Computed values

* Al4PAs3 (space group Pm): PBE+D3(BJ) formation enthalpy -0.5 eV per atom
* K3 Sr1 (space group Pm-3m): optB88-vdW formation enthalpy 0.1 eV per atom
* Pd1 Pt1 Si1 (space group F-43m): PBE formation enthalpy -0.7 eV per atom
* PbSiO4 (space group F-43m): r2SCAN formation enthalpy -1.6 eV per atom
* Ge1 Hf1 O8 Si2 (space group I-4m2): PBE formation enthalpy -2.5 eV per atom
* Al2 C4 Ti3 W3 (space group P3m1): PET-OMat-S (machine-learned potential) formation enthalpy -0.5 eV per atom
* Hf2 K1 La1 S6 (space group P4/mmm): r2SCAN formation enthalpy -1.9 eV per atom
* Nb2 Si4 Ta1 Ti1 (space group Pmm2): PBEsol formation enthalpy -0.4 eV per atom
* Al2 O6 Sn1 Sr1 (space group R32): revPBE (remark: doubtful: it includes the strain energy of another functional's geometry) formation enthalpy -2.2 eV per atom
* Gd2 O3 (space group Ia-3): PBE formation enthalpy -3.5 eV per atom [experiment: formation enthalpy = -433.9 kcal/mol (body-centred cubic, 298.15 K)]
* S8 Sn3 Ti1 (space group R-3m): r2SCAN formation enthalpy -0.7 eV per atom
* Ag4 In1 (space group P-6m2): PBEsol formation enthalpy 0.0 eV per atom
* Ge4 Si4 Ta1 Ti3 (space group C2): r2SCAN formation enthalpy -0.4 eV per atom
* Ga1 O3 Sc1 (space group R3c): SevenNet-0 (machine-learned potential) formation enthalpy -2.7 eV per atom
* S1 Se1 W1 (space group R3m): LAK (remark: doubtful: it includes the strain energy of another functional's geometry) formation enthalpy -0.6 eV per atom
* Al3 B1 P3 Sb1 (space group P3m1): PET-OMat-S (machine-learned potential) formation enthalpy -0.1 eV per atom